DFT results

At the RPBE//rev-vdW-DF2 level, the reaction Sc(MeCp)2* → Sc(MeCp)* + (MeCp)* on Al/Sc-terminated Al3Sc(111) (remark: DFT didn't follow the whole path) shows a forward barrier E_a,fwd, referenced to the adsorbed reactant of 0.35 eV. At the ωB97X-D3(BJ) level, the gas-phase ligand exchange TaCl5 + AlH(CH3)2 → TaHCl4 + Al(CH3)2Cl shows a S(products) − S(reactants) at 298 K and 1 bar of 14.7 J/(mol K) and a ZPE correction to ΔH_rxn of 4.8 kJ mol⁻¹. At the one-shot HSE06 on r2SCAN+rVV10 orbitals and geometries level, a free-standing (011) film of 8 cation layers cut from polar orthorhombic (Pca21) HfO2 (polar axis c, at -3% biaxial strain, with 1 × (OH⁻ added on the positive face and H⁺ added on the negative face) per 35 Å² cell) (remark: not checked against measurements) shows a parent-crystal energy at the film's strain, referenced to the bulk monoclinic P21/c phase at zero strain of 155.6 meV per cation. According to HISS, a threefold-coordinated As with a dangling bond (bonded to one Al, one Ga and one In) near the interface of Al2O3 on As-terminated (001) In0.5Ga0.5As (1.0 Å into the In0.5Ga0.5As from interface 2, the lower As-terminated (001) face of In0.5Ga0.5As against Al2O3, total charge +1, reaction: As-H + H on an anion → bare As + H2) (remark: one path at one site in one model; the bonds that change differ from those named; an end point may not be fully relaxed; more than one step, with one saddle converged; a lower spin state wasn't relaxed; not checked against measurements) has a reverse energy barrier of 0.69 eV. According to r2SCAN+rVV10, the removal of one surface atom as H2O(g) on fluorinated wz-ZnO(0001) (5.6 μ-F/nm²) + 5.5 adsorbed HF/nm² (1.08 nm² surface cell) (remark: not checked against measurements; a rebuilt layer, which a real surface needn't reach; an upper bound; the polar slab has an unscreened field) has an energy of removal at the most favourable site found, using surface ligands where any are needed of 2.50 eV. According to rev-vdW-DF2, an ordered monolayer of the thiol C11H24S (R-SH → RS* + H*, R = undecyl, H* on a surface anion) on bare α-Al2O3(0001) slab (remark: this kind of calculation missed its lab check) has a SAM packing density with the lowest energy per adsorbate (2.56 vs 3.41 vs 5.11) of 2.56 molecules/nm². At the optB88-vdW//rev-vdW-DF2 level, the reaction TiCl4(g) + 2 Si2H6(g) → TiSi2(s) + 2 SiCl2(g) + 6 H2(g) (remark: this method missed its lab check, putting depositions too far uphill) shows an electronic energy change of the reaction, ΔE of 2.61 eV, a Gibbs free energy of reaction at 200 °C and 1 bar partial pressure of each gas of -0.38 eV, a Gibbs free energy of reaction at 300 °C and 1 bar partial pressure of each gas of -0.94 eV and a Gibbs free energy of reaction at 400 °C and 1 bar partial pressure of each gas of -1.50 eV. At the transition-state theory on rev-vdW-DF2//r2SCAN+rVV10 level, the reaction Ru(tmm)(CO)3 → Ru(tmm)(CO)2* + CO (Ru(tmm)(CO)3 = tricarbonyl(trimethylenemethane)ruthenium) at a full inhibitor layer of butylphosphonic acid (bound by BuPO3H2 + OH* → PC4H10O3* + H2O; 4.5 per nm²), less one molecule per cell, on hydroxylated ZrO2(-111) in the monoclinic phase, with 4.5 bridging OH/nm² (surface cell area 1.33 nm², p = 10 Pa) (remark: not checked against measurements; a surface atom is drawn up, over an unknown barrier; from a constrained structure, not a true saddle; the final products' energy is unknown; the reference layer relaxed to a lower form; with estimated vibrations) shows a log10(net TOF / s⁻¹) at 150 °C, without competing reactions of -72.8, a log10(net TOF / s⁻¹) at 250 °C, without competing reactions of -59.1 and a log10(net TOF / s⁻¹) at 350 °C, without competing reactions of -49.7.